When the gas-phase reaction HfPh4 → HfPh3 + Ph is calculated with a collision-limit estimate on r2SCAN-D4//PBE0-D3(BJ) (remark: not checked against measurements), the log10 of an upper bound on the high-pressure rate constant in s⁻¹ at 200 °C is -19.2, the log10 of an upper bound on the high-pressure rate constant in s⁻¹ at 300 °C is -12.3 and the log10 of an upper bound on the high-pressure rate constant in s⁻¹ at 400 °C is -7.5.
When an excess oxygen atom in a-Al$_{60}$Ti$_{40}$ (in one cell, at the most stable site, with nearby atoms Ti 1.95, Ti 1.95, Ti 1.98, Ti 2.16, Ti 2.19 Å away, without zero-point energy) is calculated with r²SCAN (remark: not checked against measurements; a learned potential made the glass), the solution energy per atom at the energetically most favourable site, relative to spin-triplet O$_2$(g) is -4.95 eV.
We ran DD-r2SCAN on the Si$_{N}$–V$_{N}$ center in beta-Si$_3$N$_4$ in P6$_3$/m, No. 176 (N sites with 3 Si ligands, mean bond length 1.74 Å, and 3 Si ligands, mean bond length 1.74 Å, net spin moment 0 μB when the charge is 0 and 1 μB when it is -1, metastable geometry at charge 0) (remark: one charge is never the lowest (negative U); such values missed their lab check) and found that its E$_{rel}$ (q = 0, from the q = -1 geometry) is 0.76 eV, its HR factor, q = 0, starting at the q = -1 geometry is 18, its effective vibrational energy ħΩ of the charge 0 state along the 0/-1 configuration coordinate is 34 meV, its E$_{rel}$ (q = -1, from the q = 0 geometry) is 0.78 eV, its HR factor, q = -1, starting at the q = 0 geometry is 19 and its effective vibrational energy ħΩ of the charge -1 state along the 0/-1 configuration coordinate is 32 meV.
When hcp Ru (10$\bar{1}$1)[1$\bar{2}$10] symmetric tilt grain boundary containing In (lowest-energy site, one solute atom per 0.66 nm²) is calculated with r²SCAN, the solute-to-nearest-Ru distance for the In solute is 2.67 Å, the Bader charge of the In solute is 0.60 e and the Voronoi volume V$_V$ of solute In is 15.2 Å3.
We ran ωB97M-V//ωB97X-D3(BJ) on gaseous Sn(tBu)(NMe2) (name: (tert-butyl)(dimethylamido)tin) and found that its GS spin multiplicity is 1.
We ran GGA-PBEsol on Zr$_2$Ag in I4/mmm, No. 139 (cell and coordinates from the r²SCAN meta-GGA) and found that its ρ₀λ product along a (constant mean free path approximation) is 16.5 ×10⁻¹⁶ Ω m², its (ρ₀λ)_c, constant mean free path is 13.6 ×10⁻¹⁶ Ω m² and its ρ×λ figure of merit (constant mean free path, from the isotropic average of the conductivity tensor) is 15.4 ×10⁻¹⁶ Ω m².
We ran ωB97M-V/SMD//B3LYP-D4 on the 2nd TS of Ga-As scission in GaAs wet etching (etchant HF, water solvent, cluster model GaCl$_2$(H$_2$O)-AsH$_2$) (3 further explicit waters, etchant at 1 mol/L, a path on which the metal first binds the new group; at this point: H transfer) and found that its Wiberg bond index of the Ga–As bond to the leaving group is 0.83, its IAO atomic charge at the Ga centre is 0.86 e and its IAO charge on the leaving As is 0.21 e.
We ran r2SCAN-D4/SMD//B3LYP-D4 on the aqueous cleavage of the Si-C bond of Si(OH)3-CH=CH2 (a cluster model of a low-k film, as made or after a plasma) by acid hydrolysis with H3O⁺ (extra explicit H2O: 3, etchant: 1 mol/L, pathway: direct, no adduct) (remark: this method missed its lab check; probably too high, as the hydronium must stay beside the bond) and found that its free energy of activation ΔG$_{act}$ (25 °C, max. rise from reactants or any prior minimum) is 116.5 kJ/mol and its log10(k$_{Eyring}$/s⁻¹) per bond at 25 °C with 1 mol/L etchant is -7.6.
We ran r2SCAN+rVV10 on an inhibitor layer of acetic acid (bound by AcOH → C2H3O2* + ½ H2) on bare cobalt(0001) (cell footprint 1.47 nm²) (remark: this method missed its lab check on layers' densities and losses) and found that its ΔE$_{rxn}$ per added molecule, 4.8 → 5.4 nm⁻² is -1.34 eV, its ΔE$_{rxn}$ per added molecule, 5.4 → 6.1 nm⁻² is -1.24 eV, its ΔE$_{rxn}$ per added molecule, 6.1 → 6.8 nm⁻² is -0.90 eV and its ΔE$_{rxn}$ per added molecule, 6.8 → 7.5 nm⁻² is 0.03 eV.
When a Ga atom (bonded to 4 O; 2.83 Å from the defect) at interstitial H (charge -1; as H on metal; nearest metals Zn at 1.7 Å, Zn at 1.7 Å, Ga at 2.8 Å, Zn at 3.0 Å and In at 3.1 Å) in non-crystalline In–Ga–Zn oxide with [In]:[Ga]:[Zn] = 5:1:6 is calculated with LAK on r2SCAN geometries (remark: such values missed their lab check; a learned potential made the glass; usually not the lowest form at this charge), the NQCC C_Q for Ga-71 is 16.0 MHz.
When Lu,Ta-codoped polar orthorhombic HfO$_2$ (Pca2₁) with 6.25% Lu and 6.25% Ta on the cation sites (zero external stress, random alloy modelled by one Hf$_{28}$Lu$_2$Ta$_2$O$_{64}$ SQS) is calculated with r2SCAN+rVV10, the density is 10.534 g/cm3 and the ω$_{eff}$ of the polar phonons is 308 1/cm.
We ran RPBE ΔSCF on r2SCAN+rVV10 geometries on a Br atom (bonded to Al and 2 Ni of the surface) of reacted HBr (split into Br (on Al and Ni) and H (on Ni)) on clean (110)-oriented NiAl surface (adsorbate coverage of 1.08 per nm²) (remark: its lab check passed, but had no case like this; other products may be lower) and found that its Br 3d5/2 core-electron binding energy (CEBE) from E$_F$ on a scale anchored to one measured line is 69.30 eV.